Simulation summary

Task: estimate the r2SCAN ΔSCF on r2SCAN+rVV10 geometries result for a Zn atom (bonded to 2 C) of gaseous diethylzinc (ZnEt2) (isolated molecule) (remark: its lab check passed, but lacked some of these elements).
Answer: core-level Zn 2p3/2 binding-energy shift (relative to Zn bonded to 2 C in gaseous ZnMe2) -0.27 eV, initial-state part of the Zn 2p3/2 shift (relative to Zn bonded to 2 C in gaseous ZnMe2) -0.05 eV and final-state (screening) part of the Zn 2p3/2 shift (relative to Zn bonded to 2 C in gaseous ZnMe2) -0.22 eV

Task: estimate the HSE06 ΔSCF on r2SCAN+rVV10 geometries result for a surface Zn atom (bonded to 4 O; 0.8 Å below the surface's top heavy atom; one of 8 alike) of clean (10-10) surface of wurtzite ZnO.
Answer: EB(Zn 2p3/2) − EB(substrate Zn 2p3/2) -0.36 eV

Q: What does HSE06 ΔSCF on r2SCAN+rVV10 geometries give for a surface Zn atom (bonded to 3 O, and to Cl of the adsorbate; 1.5 Å below the adsorbate-free surface's top heavy atom) beside reacted Cl2 (split into Cl (on Zn) and Cl (on O and Zn)) on pristine am-InGaZnO4 surface (coverage 0.86 per nm²) (remark: its lab check passed, but had no case like this; one small patch, and a learned potential made the glass; other products may be lower)?
A: The EB(Zn 2p3/2) − EB(substrate Zn 2p3/2) is 0.31 eV.

Q: What does RPBE ΔSCF on r2SCAN+rVV10 geometries give for a Zn atom (bonded to 2 C, and to 2 Al of the surface) of intact adsorbed ZnEt2 on clean Al(111) (coverage 0.91 per nm²) (remark: not checked against measurements; at best metastable, as a reacted form is lower)?
A: The core-level Zn 2p3/2 binding-energy shift (relative to Zn bonded to 2 C in gaseous ZnEt2, after adding the adsorbate-free surface's work function) is -3.03 eV.

Task: estimate the PBEsol ΔSCF on r2SCAN+rVV10 geometries result for a Zn atom (in C2H5Zn; bonded to C, and to 3 O of the surface) of the adsorbed product of the step O-H* + ZnEt2 → O-ZnEt* + C2H6 on (0001)-oriented α-Al2O3 with its surface hydroxylated to 15.3 bridging OH per nm² (coverage 0.73 per nm²) (remark: not checked against measurements; the product may have lower forms).
Answer: core-level Zn 2p3/2 binding-energy shift (relative to Zn bonded to 2 C in gaseous ZnEt2) -2.81 eV

Q: What does HSE06 ΔSCF on r2SCAN+rVV10 geometries give for a Zn atom (in C2H5Zn; bonded to C, and to Ge of the surface) of reacted ZnEt2 (split into C2H5Zn (on Ge) and C2H5 (on Si)) on H:Si0.5Ge0.5(100)-(2×1) with both atoms of every dimer singly H-terminated (coverage 0.82 per nm²) (remark: not checked against measurements; one random arrangement of the alloy; other products may be lower)?
A: The core-level Zn 2p3/2 binding-energy shift (relative to Zn bonded to 2 C in gaseous ZnEt2) is -1.17 eV.

Q: What does r2SCAN ΔSCF on r2SCAN+rVV10 geometries give for a Zn atom (in C2H5Zn; bonded to C, and to 2 O of the surface) of the adsorbed product of the step O-H* + ZnEt2 → O-ZnEt* + C2H6 on surface-hydroxylated anatase TiO2(001) (4.7 OH_t/nm²) (coverage 0.78 per nm²) (remark: not checked against measurements; the real surface's full reconstruction is left out; the product may have lower forms)?
A: The core-level Zn 2p3/2 binding-energy shift (relative to Zn bonded to 2 C in gaseous ZnEt2) is -1.03 eV, the initial-state part of the Zn 2p3/2 shift (relative to Zn bonded to 2 C in gaseous ZnEt2) is -0.01 eV and the final-state (screening) part of the Zn 2p3/2 shift (relative to Zn bonded to 2 C in gaseous ZnEt2) is -1.02 eV.

Task: estimate the PBEsol ΔSCF on r2SCAN+rVV10 geometries result for a Zn atom (in Cl3HfOZn; bonded to O, and to O of the surface) of the adsorbed product of the step Zn-O-H* + HfCl4 → Zn-O-HfCl3* + HCl (earlier: ZnMe2 binds at O-H and loses Me as CH4, then H2O replaces the grafted group's Me with OH, releasing CH4) on α-cristobalite SiO2 (101) with silanol number αOH = 4.9 nm⁻² (single silanols) (coverage 0.61 per nm²) (remark: not checked against measurements; the product may have lower forms).
Answer: core-level Zn 2p3/2 binding-energy shift (relative to Zn bonded to 2 C in gaseous ZnMe2) -0.54 eV

Task: estimate the r2SCAN ΔSCF on r2SCAN+rVV10 geometries result for a surface Zn atom (bonded to 4 S; 3.9 Å below the surface's top heavy atom; one of 3 alike) of zinc-blende ZnS(110), with one H2S for each top Zn, a third of them split into SH and H (remark: its lab check passed, but had no case like this; the surface is metastable, as it has a lower form).
Answer: EB(Zn 2p3/2) − EB(substrate Zn 2p3/2) -0.08 eV, Zn 2p3/2 XPS shift due to initial-state effects, measured from the substrate's own peak -0.14 eV and Zn 2p3/2 core-level shift from the substrate line (final-state part only) 0.06 eV

Q: What does r2SCAN ΔSCF on r2SCAN+rVV10 geometries give for a Zn atom (bonded to 4 Mo of the surface) of the adsorbed product of the step ZnEt* → Zn* + Et* (earlier: ZnEt2 dissociates at its bond to Et) on clean Mo(110) (coverage 0.89 per nm²) (remark: not checked against measurements; the product may have lower forms)?
A: The core-level Zn 2p3/2 binding-energy shift (relative to Zn bonded to 2 C in gaseous ZnEt2, after adding the adsorbate-free surface's work function) is -2.72 eV, the initial-state part of the Zn 2p3/2 shift (relative to Zn bonded to 2 C in gaseous ZnEt2, after adding the adsorbate-free surface's work function) is 0.72 eV and the final-state (screening) part of the Zn 2p3/2 shift (relative to Zn bonded to 2 C in gaseous ZnEt2, after adding the adsorbate-free surface's work function) is -3.44 eV.